crystal, symmetry, functional, result
Sr-Sn compound SrSn4, "Cmcm, #63", DFT-r2SCAN, volume-normalised absorption cross-section of a small spherical particle in water over 400–700 nm 12 μm²/μm³; volume-normalised absorption cross-section of a small spherical particle in water over 700–1350 nm 2.8 μm²/μm³
C6H6AgNO2, P21/c, r²SCAN+rVV10, principal component of the electric field gradient at the silver site -15.6 ×10²¹ V/m²; Ag-site field-gradient asymmetry parameter 0.35; principal component of the electric field gradient at the nitrogen site -4.47 ×10²¹ V/m²; N-site field-gradient asymmetry parameter 0.94; magnitude of the N quadrupole coupling constant 2.21 MHz; highest pure quadrupole resonance frequency of nitrogen 2.18 MHz